Calculated properties

| crystal | case | theory | remark | nuclear quadrupole coupling constant C_Q of ¹⁷O [MHz] |
|---|---|---|---|---|
| InGaZnO4 in the amorphous phase | O atom (bonded to 3 Ga; 2.84 Å from the defect) at interstitial H (charge -1; as H on metal; nearest metals In at 1.9 Å, In at 1.9 Å, Ga at 2.8 Å, Ga at 2.8 Å and Zn at 3.2 Å) | LAK on r2SCAN geometries | such values missed their lab check; a learned potential made the glass; usually not the lowest form at this charge; includes a lasting rearrangement of the glass | 6.02 |